First-principles data

| crystal | space group | system | observed | method | remark | result |
|---|---|---|---|---|---|---|
| Sc9Hg4B16 | P-6m2 | - | - | r²SCAN | - | D_calc 6.39 g/cm³; ΔE vs. competing phases 19 meV atom⁻¹; cohesive energy per atom 5.50 eV/atom; total DOS at the Fermi energy 0.34 per eV per atom |
| Al2O2(TeO3) | P-1 | - | - | r²SCAN | without LO-TO splitting | ω_max(Γ) 759 cm^-1 |
| Sc4VC4 | C2/m | - | - | r²SCAN | - | formation enthalpy -0.5 eV/atom |
| Al2Cr3O12 (aluminum chromate) | R-3 | - | - | r²SCANh | - | computed minimum vertical gap between the valence and conduction bands 3.53 eV; D_calc 2.84 g/cm³; ΔE vs. competing phases 21 meV atom⁻¹ |
| PtSeO3 | C2/m | - | - | r²SCAN+rVV10 | - | net magnetic moment μ 0.0 μB per atom |
| LiSrAs | P6_3/mmc | (11-20) slab | - | r²SCAN+rVV10 | - | specific surface energy 0.8 J m-2 |
| V3Tc2 | I4/mmm | - | - | r²SCAN | - | incompressibility 257 GPa |
| CuHf3V8O24 | P-1 | - | - | HSE | the magnetic order is undecided | max. atomic moment 0.73 μ_B; μ_0M 0.12 T; ferromagnetic stabilization energy relative to the lowest competing magnetic order -14 meV per magnetic atom |
| ordered ZnSn0.5Si0.5N2 | Pmn2_1 | (010) slab | - | r²SCAN | - | VBM depth below vacuum 5.4 eV |
| Ti8Ir4PtAu3Zn2 | Amm2 | - | - | r²SCAN | - | D_calc 12.11 g/cm³; ΔE vs. competing phases 68 meV atom⁻¹; cohesive energy per atom 5.38 eV/atom; total DOS at the Fermi energy 0.62 per eV per atom |
| SrTa2O6 | Pbcn | - | SrTa2O6 (orthorhombic, Pnma): band gap = 4.4 eV | HSE | - | computed band-gap energy 6.1 eV |
| MgHf7O6N6 | Pa-3 | - | - | r²SCAN | - | atomic volume 12 Å³ per atom |
| Ca3Cd2O4(OH)F | R-3m | - | - | HSE06+D3 | - | computed minimum vertical gap between the valence and conduction bands 3.92 eV; bandgap calculated with spin–orbit coupling (SOC) 3.92 eV; D_calc 4.92 g/cm³; ΔE vs. competing phases 41 meV atom⁻¹ |
| LaPtGa | Pnma | - | - | r²SCAN+rVV10 | - | G-modulus 28 GPa; tensile modulus 77 GPa |
| LiSr2Mg2AlN4 | P1 | - | - | r²SCAN+U ΔSCF, scaled to measurement | - | estimated lowest 4f→5d absorption energy of Ce³⁺ 1.98 eV |
| beta-BiFeO3 | Pnma | - | BiFeO3 (R3c): ordered moment = 3.75 μB (for Fe), saturation magnetisation = 0.0013 T (298 K, approximate, epitaxial film of an antiferromagnet) | r²SCAN+U | - | max. atomic moment 3.95 μ_B; μ_0M 0.00 T; ferromagnetic stabilization energy relative to the lowest competing magnetic order -197 meV per magnetic atom |
| RhBe2Al | Fm-3m | - | - | r²SCAN | - | net magnetic moment μ 0.0 μB per atom |
| Zr2Nb3AlGeSi2 | P2_1 | - | - | r²SCAN | - | G-modulus 111 GPa; tensile modulus 271 GPa |
| Ca2MgSc2HfO8 | P21/c | - | - | HSEsol | - | computed minimum vertical gap between the valence and conduction bands 5.34 eV; D_calc 5.22 g/cm³; ΔE vs. competing phases 33 meV atom⁻¹ |
| HfTa2O7 | Pnma | - | - | r²SCAN | - | atomic volume 12 Å³ per atom |
| Li3Cd2SbO6 | C2/m | - | - | r²SCAN | - | formation enthalpy -1.7 eV/atom |
| VS (vanadium monosulfide) | P2/c | - | - | r²SCAN+rVV10 | - | incompressibility 97 GPa |
| Rh6In3SbS4 | P2/m | - | - | HSE | - | computed band-gap energy 0.1 eV |
| Ni7Pt4Te | I4/mmm | (001) slab | - | r²SCAN | - | specific surface energy 0.1 J m-2 |